DFT results

At the HSEsol level, tetragonal potassium silver sulfide (KAgS2) in P4/mbm, no. 127 shows a magnetic moment per atom of 0.0 μ_B/atom.
According to GGA-PBE, orthorhombic BaCaDy2Se4S in Cmcm, no. 63 has a formation energy of -2.0 eV atom⁻¹.
According to r2SCAN+D4, triclinic SiCH6Br2 in P-1, no. 2 has a magnetic moment per atom of 0.0 μ_B/atom.
According to r2SCAN meta-GGA, orthorhombic thallium gallium oxide (TlGaO2) in Cmce, no. 64 has a volumetric mass density of 7.14 g cm⁻³, an E_hull (compound itself excluded from the hull) of 76 meV/atom and a cohesive energy E_c of 4.15 eV atom⁻¹.
According to r2SCAN meta-GGA, CsTl4 in I4/mmm has a magnetic moment per atom of 0.0 μ_B/atom.
According to r2SCAN meta-GGA, V2CH in P-3m1 has a bulk elastic modulus of 243 GPa.
According to r2SCAN+rVV10, rhombohedral scandium chromium nitride (ScCrN2) in R-3m, no. 166 has a formation energy of -1.6 eV atom⁻¹.
At the r2SCAN+D4 level, monoclinic silver gold sulfide (AgAuS) in P21/m, no. 11 shows a formation energy of -0.1 eV atom⁻¹.